{"compound": "lanthanum orthoantimonate", "space_group": "I41/a", "method": "SevenNet-0 (machine-learned potential)", "formation energy [eV/atom]": -2.37}